Computed values

V<sub>2</sub>HgO<sub>6</sub> (space group #60), (010) slab | r2SCAN | surface energy σ 0.26 J/m2
ZnNi<sub>2</sub>Ge<sub>2</sub> (space group #164) | r2SCAN | bulk modulus B 138 GPa